First-principles data

Within rev-vdW-DF2, In substituting for one Cu atom in the first layer of the Cu(110) surface is found to have a height of In above the clean surface's top atoms of 0.59 Å, a displacement of In from the lattice site of 0.59 Å, a distance from In to the nearest Cu of 2.65 Å, a Bader charge of In of 0.30 e and a largest displacement of a host atom of 0.05 Å.

the conversion of Ta(NH)F3* to Ta(HF)NF2* on N-terminated ε-TaN(10-11) was studied in r²SCAN+rVV10//rev-vdW-DF2 (remark: this method puts whole depositions too far uphill), where its reaction energy (each species adsorbed separately) equals 1.76 eV.